Rb2NaCaF6 in Fm-3m / DFT (r2SCAN) (remark: without LO-TO splitting) / highest zone-center phonon: 409 cm⁻¹
NaAu (sodium auride) in Fm-3m / DFT (PBEsol) (remark: without LO-TO splitting) / highest zone-center phonon: 156 cm⁻¹